When IrCoGe (P4/nmm) is calculated with PBEsol, the reflectance at 589 nm is 51.55 %, the refractive index at 589 nm is 3.413, the extinction coefficient at 589 nm is 2.951, the refractive index at 193 nm is 2.086 and the extinction coefficient at 193 nm is 2.335. When delafossite CuInO$_2$ is calculated with HSE06, the hole mass (harmonic mean over directions) is 2.425 m_e. We ran r2SCAN+rVV10 on InAsSSe₂ (P3m1) and found that its volume is 23.4 Å³ per atom. When a 2D form of Te$_2$As$_2$S (parallel-stacked bilayer, Te on top of S) is calculated with r2SCAN+D3(BJ), the electron affinity is 3.96 eV. We ran LDA on ordered CaSn$_2$Se$_{1.5}$S$_{1.5}$ (P2/m) (superlattice with 1/1 periodicity) (remark: doubtful: the gap is so narrow that the bands may be inverted) and found that its electron effective mass is 0.14 electron masses. We ran r²SCAN on the gold silver sulfide AuAg$_2$S$_2$ (I4/mmm) and found that its formation energy is -0.11 eV per atom. When LaRbS₂ (R-3m) is calculated with TASK, the electron effective mass is 0.78 electron masses. When Sr2FeRuO6 (Fm-3m) is calculated with LAK, the largest spin moment on one atom is 4.099 μB. When BaAuGa (Pnma) is calculated with r²SCAN, the volume is 25.9 Å³ per atom. We ran r²SCAN on EuLiTeH (P4/nmm) and found that its magnetic moment is 1.75 μB per atom. When Hf2Zr2C (P4/mmm) (1 + 1 superlattice) is calculated with LDA, the theoretical band gap is 0.00 eV. We ran r²SCAN on Co2PtPdCuSi (Pmm2) (1 + 1 superlattice) (remark: doubtful: it includes the strain energy of another functional's geometry) and found that its formation energy is 0.02 eV per atom.